DFT results

Task: estimate the PET-MAD-S 1.6 (machine-learned potential) result for Cu2Ag2Al3 [P1].
Answer: E_form -0.04 eV/atom

Task: estimate the SOGGA result for TaRu3 [P6_3/mmc].
Answer: E_form -0.16 eV/atom

Q: What does LDA give for Ta2W4CN5 [P3m1] (remark: doubtful: it includes the strain energy of another functional's geometry)?
A: The E_form is -0.87 eV/atom.

Task: estimate the BEEF-vdW result for Ti3MoC4 [C2/m] (remark: doubtful: it includes the strain energy of another functional's geometry).
Answer: E_form -0.70 eV/atom

Q: What does r2SCAN+D3(BJ) give for Mo2Re2S5Te2Se [Pm]?
A: The E_form is -0.56 eV/atom.

Task: estimate the HSE06 result for a nanosheet of GeSb2Te4 [Pbam] (1-layer slab) (remark: doubtful: it includes the strain energy of another functional's geometry).
Answer: E_form -0.03 eV/atom

Q: What does PBEsol give for Mg6Pd2Cu [P-3m1]?
A: The E_form is -0.33 eV/atom.

Q: What does PET-OMat-S+D3(BJ) (machine-learned potential) give for Mg2TiSiN4 [Pmn2_1]?
A: The E_form is -1.32 eV/atom.

Task: estimate the PBEsol result for LaAuZn2Ge [I4mm].
Answer: E_form -0.60 eV/atom

Q: What does AM05 give for BaSrSb2O7 [Amm2] (remark: doubtful: it includes the strain energy of another functional's geometry)?
A: The E_form is -1.89 eV/atom.

Task: estimate the LDA result for PtN2 [Pa-3] (remark: doubtful: it includes the strain energy of another functional's geometry).
Answer: E_form -0.04 eV/atom

Q: What does HSE06 give for In4NPAs2 [Pmm2] (remark: doubtful: it includes the strain energy of another functional's geometry)?
A: The E_form is -0.14 eV/atom.